Calculated properties

With HSE06, we obtain for Bi substituting for S (site 1 of 2) in Pb5S2SeTe2 (space group C2) (1 in 6) a theoretical max. energy gap near E<sub>F</sub> of 0.562 eV and a theoretical energy gap between occupied and unoccupied states of 0.000 eV.